DFT results

When extra O atom at an interstitial site near the amorphous HfO2/amorphous SiO2 interface (5.3 Å into the amorphous HfO2 from interface 1, bonded to 2 O at charge +2, bonded to 3 Hf at charge -2) is calculated with TASK (remark: one site in one model; a metastable level in HSE06; the glass itself may hold the carrier; the defect moves or rebonds away from this site; the same calculation in HSE06 missed its lab check), the -1/-2 CTL referenced to the VBM of amorphous HfO2 is 0.57 eV.